DFT results

- hydroxylated m-HfO2(-111) with terminal and bridging OH coverages of 2.3 and 2.3 nm⁻², N atom (bonded to 2 C and Hf; one of 4 alike) of intact adsorbed Hf(NEt2)4, at a coverage of 0.57/nm²: PBEsol ΔSCF on r²SCAN+rVV10 geometries (remark: its lab check passed, but had no case like this; at best metastable, as a reacted form is lower) N 1s BE (vs. E_vac of the adsorbate-free surface, one-point calibration to experiment) 402.12 eV